Calculated properties

DFT (PBEsol) gives the (10-10) Hf6PtP2 surface [P-62m, #189] (12.7 Å film) an electronic density of states near the Fermi level (within about 0.2 eV) of 0.893 states/eV per atom. HSE06 hybrid DFT gives Pb at the Ge position (Pb_{Ge}) in Hf3Ti2Ge3 [P6_3/mcm, #193] (1 in 12) an electronic density of states near the Fermi level (within about 0.4 eV) of 0.387 states/eV per atom. HSE06 hybrid DFT gives the (1 0 0) SrRh2Ga2 surface [I4/mmm, #139] (6.5 Å film) an electron work function of 3.6 eV. DFT-LDA gives the (100) surface of Mg2Au2Ag3 [C2/m] (13.2 Å film) (remark: doubtful: it includes the strain energy of another functional's geometry) a surface formation energy of 1.5 J/m^2.